With HISS, we obtain for the Ca_Hf–H_i pair in baddeleyite-type HfO2 (total magnetic moment 1 μB for q = 0 and 0 μB for q = -1) (remark: one charge is never the lowest (negative U); such values missed their lab check) a ħω_eff, charge state q = 0, along the 0/-1 configuration coordinate of 27 meV, a structural relaxation energy of the q = -1 state from the atomic positions of the q = 0 state of 1.61 eV, a Huang–Rhys factor in charge state -1, starting from the geometry of charge state 0 of 50, a ħω_eff, charge state q = -1, along the 0/-1 configuration coordinate of 29 meV and an emission linewidth at 0 K for electron capture by the 0 charge state of 0.58 eV.